Simulation summary

According to PBEsol ΔSCF on r2SCAN+rVV10 geometries, an N atom (bonded to 2 C and Si, and to Ta of the surface; one of 2 alike) of intact adsorbed SiH(NMe2)3 on adsorbate-free cubic-phase TaN(100) with structural distortion (surface concentration Γ = 0.65 nm⁻²) (remark: its lab check passed, but had no case like this; the thin slab distorts; the surface is metastable, as it has a lower form; the slab is probably too thin, so it may be 0.4 eV off; the hole is probably overscreened in this small cell) has a N 1s core-level binding energy (CLBE, Fermi-level reference, aligned to one measured peak) of 399.56 eV and a N 1s BE shift from the substrate signal of 0.92 eV.

At the PBEsol ΔSCF on r2SCAN+rVV10 geometries level, an N atom (in a molecule with no bond to the surface; bonded to 2 C and Hf; one of 3 alike) of intact adsorbed HfCp(NMe2)3 on NH2- and NH-covered beta-phase Si3N4(0001) (6.0 and 6.0 per nm², respectively) (surface concentration Γ = 0.67 nm⁻²) (remark: its lab check passed, but had no case like this) shows a BE(N 1s) relative to E_vac of the surface prior to adsorption (single-line experimental calibration) of 402.37 eV and a N 1s BE shift from the substrate signal of 1.82 eV.

According to HSE06 ΔSCF on r2SCAN+rVV10 geometries, an N atom (bonded to 3 Si) of intact adsorbed trisilylamine on fluorinated monoclinic HfO2(-111), with 18.3 F per nm² (coverage 0.76 per nm²) (remark: its lab check passed, but had no case like this; the surface is metastable, as it has a lower form; a bond of the surface opens) has a BE(N 1s) relative to E_vac of the surface prior to adsorption (single-line experimental calibration) of 403.74 eV.

According to HSE06 ΔSCF on r2SCAN+rVV10 geometries, an N atom (in C9H17N2Zr; bonded to 2 C and Zr; accepting an H bond from N; one of 2 alike) of the adsorbed product of the step N-H* + ZrCp(NMe2)3 → N-Zr(C5H5)(NMe2)2* + HNMe2 on AlN(10-10) fully covered with Al-NH2 and N-H groups (one NH2 per top Al, one H per top N) (surface concentration Γ = 1.08 nm⁻²) (remark: its lab check passed, but had no case like this; the product may have lower forms) has a BE(N 1s) relative to E_vac of the surface prior to adsorption (single-line experimental calibration) of 401.30 eV and a N 1s BE shift from the substrate signal of 0.36 eV.

According to PBEsol ΔSCF on r2SCAN+rVV10 geometries, an N atom (bonded to 2 C and Si, and to Cu of the surface) of intact adsorbed SiH2(NMe2)2 on bare (111)-oriented copper surface (surface concentration Γ = 1.14 nm⁻²) (remark: its lab check passed, but had no case like this) has a N 1s core-level binding energy (CLBE, Fermi-level reference, aligned to one measured peak) of 399.02 eV.

At the r2SCAN ΔSCF on r2SCAN+rVV10 geometries level, an N atom (in C2H9N2Si; bonded to 2 C and Si; accepting an H bond from O) of the adsorbed product of the step O-SiH(NMe2)2* + NH3 → O-SiH(NH2)(NMe2)* + HNMe2 (earlier: SiH(NMe2)3 binds at O-H and loses NMe2 as HNMe2) on low-cristobalite SiO2 (101) facet terminated by single silanols at 4.9/nm² (surface concentration Γ = 0.61 nm⁻²) (remark: its lab check passed, but had no case like this; the product may have lower forms) shows a BE(N 1s) relative to E_vac of the surface prior to adsorption (single-line experimental calibration) of 404.37 eV.

According to PBEsol ΔSCF on r2SCAN+rVV10 geometries, a surface N atom (bonded to 2 H and Ga, and to Mo of the adsorbate; donating an H bond to N; level with the adsorbate-free surface's top heavy atom) beside intact adsorbed MoO2Cl2 on GaN(10-10) fully covered with Ga-NH2 and N-H groups (one NH2 per top Ga, one H per top N) (surface concentration Γ = 1.01 nm⁻²) (remark: its lab check passed, but had no case like this) has a BE(N 1s) relative to E_vac of the surface prior to adsorption (single-line experimental calibration) of 402.72 eV and a N 1s BE shift from the substrate signal of 1.49 eV.